Calculated properties

DFT (r2SCAN) predicts that CeRu2P2 in I4/mmm, tetragonal has an occupation n_3p per P atom of 3.3 and a DOS-weighted average of E − EF over occupied P 3p states of -5.28 eV. DFT (r2SCAN) predicts that Fe2MoSi in P4/mmm, tetragonal has a total magnetic moment per atom of 0.00 μB/atom. DFT (r2SCAN) predicts that Gd3Mg2Sb3O14 in R-3m has an absolute value of eQV_zz/h at the antimony nucleus of 202 MHz and a Sb NQR frequency ν_NQR (highest line) of 59.9 MHz. r2SCAN+rVV10 gives KNdTe2 in R-3m, rhombohedral a K/μ of 1.59, a longitudinal sound velocity of 3.36 km/s, a transverse acoustic velocity of 1.96 km/s, an average sound velocity of 2.18 km/s, a ΘD of 195 K and a glass limit of κ_lat of 0.37 W/mK.